Calculated properties

AuNi<sub>7</sub> in Fm-3m, no. 225 by r2SCAN → volume per atom 12 Å³/atom
In<sub>3</sub>B<sub>2</sub>As<sub>5</sub> in Imm2, no. 44 by r2SCAN+rVV10 → formation energy from the elements 0.0 eV/atom
Al<sub>3</sub>PNSb in P3m1, no. 156 by r2SCAN → DOS within ~0.4 eV of E<sub>F</sub> 0.147 states/eV per atom
Pt<sub>3</sub>Pd in Cmmm, no. 65, at the lattice parameters of Pt<sub>3</sub>Cu by r2SCAN → DOS within ~0.2 eV of E<sub>F</sub> 1.657 states/eV per atom, mean magnitude of the group velocity on the Fermi surface 3.533 10⁵ m/s, free-carrier plasma energy averaged over all directions 8.150 eV, direction-averaged ρλ 3.982 10⁻¹⁶ Ω m²
LaYIrPd in F-43m, no. 216 by HSE06 → calculated band gap 0.0 eV
Ga<sub>2</sub>SSe<sub>2</sub> in Imm2, no. 44 by PBEsol on HSE06 bands + spin-orbit coupling → isotropic average of the electron mobility at T = 300 K 358.9 cm² V⁻¹ s⁻¹, directionally averaged hole mobility at 300 K 12.99 cm² V⁻¹ s⁻¹
In4AlAs2Sb3 in Cm by PBEsol → formation energy from the elements -0.1 eV/atom
CaMgLuWO6 in Cm, on the lattice of CaMgScWO6 by SevenNet-0 (machine-learned potential) → minimum optical phonon frequency ω<sub>min</sub> at the Γ point (imaginary modes negative) 98.81 cm-1
SmGaSe<sub>2</sub> in Pm, no. 6 by HISS → largest local spin magnetic moment μ<sub>spin</sub> 5.101 μB
CaHfIr in P4/nmm, no. 129 by SOGGA11 → formation energy from the elements -0.7 eV/atom
WPt2Ni in Pmmm by SOGGA → DOS within ~0.2 eV of E<sub>F</sub> 0.688 states/eV per atom, mean magnitude of the group velocity on the Fermi surface 4.887 10⁵ m/s, G<sub>VRH</sub> 146.7 GPa, Hill-averaged Young's modulus 379.9 GPa, VRH Poisson's ratio 0.295, polycrystalline P-wave velocity 5.153 km s⁻¹
ZrRu<sub>6</sub>P<sub>4</sub> in P-6m2, no. 187 by r2SCAN → formation energy from the elements -0.8 eV/atom